DFT results

antiperovskite Ca3PbO by r2SCAN with spin-orbit coupling -> band gap by r2SCAN with spin-orbit coupling 0.00 eV
rhombohedral TlHg2SbTe4 (space group R-3m) by r2SCAN with spin-orbit coupling -> band gap by r2SCAN with spin-orbit coupling 0.32 eV
Li5CuSbAs (space group Pmma) by r2SCAN with spin-orbit coupling -> band gap by r2SCAN with spin-orbit coupling 0.00 eV